| Formula | Space group | Functional | Result |
|---|---|---|---|
| trigonal Ce2HfO6 | P-3m1, No. 164 | GGA-PBEsol | density 8.364 g/cm³; mean distance to the nearest neighbour 2.229 Å; lattice constant a 3.747 Å; lattice constant c 9.058 Å; mean distance from the Hf site to its 2 nearest neighbours 2.113 Å |
| monoclinic InGa2N3 | Cm, No. 8 | GGA-PBEsol | volume 12.7 Å³ per atom |